Computed values

formula & symmetry & system & functional & remark & result \\
\hline
ordered In$_{1.5}$Al$_{0.5}$S$_{3}$ & R3 & Hg$_\text{In}$ (site 1 of 3), 1 of 9 replaced & DFT-r2SCAN & doubtful & average of the 6 shortest interatomic distances from the doping site 2.928 Å \\
ordered Hf$_{0.2}$Zr$_{0.4}$Ti$_{0.4}$N & I4/mmm & Cl$_\text{N}$ (next to 1 Ti and 5 Zr), 10% Cl-doped & DFT-PBE & - & average of the 6 shortest interatomic distances from the doping site 3.047 Å; atomic volume change ΔΩ/Ω$_{0}$ 18.51 % \\